ruthenium nickel silicide (RuNi3Si8) (space group Cmmm, no. 65) / PET-OMat-S (machine-learned potential) / lowest optical phonon at the zone centre (negative if imaginary): 84.41 cm⁻¹
ordered Cd0.5Hg0.5S0.5Se0.5 (space group P3m1, no. 156), +1.5% uniaxial strain parallel to [11-20] / PBE / lowest optical phonon at the zone centre (negative if imaginary): 28.23 cm⁻¹
Pb4SSe3 (space group Pmm2) / rev-vdW-DF2 / lowest optical phonon at the zone centre (negative if imaginary): 15.03 cm⁻¹
LaTiO2S (space group P4/mmm, no. 123) / MACE-MPA-0 (machine-learned potential) / lowest optical phonon at the zone centre (negative if imaginary): -151.7 cm⁻¹
cubic cadmium selenide (space group F-43m, no. 216), under biaxial strain of +1.5% in the (111) plane, other dimensions fixed / PBEsol / lowest optical phonon at the zone centre (negative if imaginary): 158.8 cm⁻¹
hafnium silicate (HfSiO4) (space group I41/amd, no. 141) / PBE / lowest optical phonon at the zone centre (negative if imaginary): 144.8 cm⁻¹
molybdenum chromium sulfide (MoCrS4) (space group P-6m2, no. 187) / SevenNet-0+D3(BJ) (machine-learned potential) / lowest optical phonon at the zone centre (negative if imaginary): 34.86 cm⁻¹
ordered HgSe0.25Te0.75 (space group R3m, no. 160) / PET-OMAD-S (machine-learned potential) / lowest optical phonon at the zone centre (negative if imaginary): 12.95 cm⁻¹
intermetallic Ce3Ga (space group Pm-3m, no. 221), under 1 GPa / LDA / lowest optical phonon at the zone centre (negative if imaginary): 40.52 cm⁻¹
wurtzite zinc oxide, +1.2% uniaxial strain parallel to [0001] / LDA / lowest optical phonon at the zone centre (negative if imaginary): 87.78 cm⁻¹
hexagonal close-packed rhodium, under 4.5 GPa / GFN1-xTB (tight binding) / lowest optical phonon at the zone centre (negative if imaginary): 97.70 cm⁻¹
Sr6N2PSb (space group P4/mmm, no. 123) / PBEsol / lowest optical phonon at the zone centre (negative if imaginary): 40.03 cm⁻¹
Zr2W3N5 (space group R-3m) / PET-OMat-S (machine-learned potential) / lowest optical phonon at the zone centre (negative if imaginary): -82.12 cm⁻¹
Zn2SeTe (space group P3m1), +4.5% shear strain between [1-100] and [0001] / MACE-MPA-0 (machine-learned potential) / lowest optical phonon at the zone centre (negative if imaginary): 46.19 cm⁻¹
WC-type NbN (space group P-6m2) / r2SCAN / lowest optical phonon at the zone centre (negative if imaginary): 520.2 cm⁻¹
intermetallic Fe3Ag3Ga2 (space group Pmmm, no. 47) / MACE-MPA-0 (machine-learned potential) / lowest optical phonon at the zone centre (negative if imaginary): 68.13 cm⁻¹
intermetallic CoCuAl (space group P3m1, no. 156) / MACE-MPA-0 (machine-learned potential) / lowest optical phonon at the zone centre (negative if imaginary): 108.2 cm⁻¹
lithium bismuth fluoride (LiBiF4) (space group R-3m, no. 166) / LDA / lowest optical phonon at the zone centre (negative if imaginary): -214.4 cm⁻¹ / mean electronic relative permittivity: 3.043 / long-wavelength refractive index (mean over directions): 1.744 / birefringence (extraordinary less ordinary index): 0.005
intermetallic NiPtAl6 (space group P-6m2, no. 187) / PET-OMat-S (machine-learned potential) / lowest optical phonon at the zone centre (negative if imaginary): -185.9 cm⁻¹
Hf3V2CN4 (space group R-3m) / PET-OMat-S (machine-learned potential) / lowest optical phonon at the zone centre (negative if imaginary): 76.17 cm⁻¹
intermetallic TiCd2 (space group P63/mmc, no. 194) / SevenNet-l3i5 (machine-learned potential) / lowest optical phonon at the zone centre (negative if imaginary): -29.63 cm⁻¹
rutile magnesium fluoride (space group P42/mnm, no. 136) / PBE / lowest optical phonon at the zone centre (negative if imaginary): 90.76 cm⁻¹ / mean electronic relative permittivity: 1.971 / long-wavelength refractive index (mean over directions): 1.404 / birefringence (extraordinary less ordinary index): 0.012; vs measured: electronic permittivity 1.91 (rutile), refractive index 1.378 (at 1000 nm, Kodak Irtran 1), size of the birefringence 0.012 (single crystal, at 589.3 nm)
magnesium tin nitride (MgSnN2) (space group R-3m, no. 166) / MACE-MPA-0 (machine-learned potential) / lowest optical phonon at the zone centre (negative if imaginary): 83.85 cm⁻¹
SbB6N7 (space group Fmm2, no. 42) / PET-OMat-S+D3(BJ) (machine-learned potential) / lowest optical phonon at the zone centre (negative if imaginary): -326.1 cm⁻¹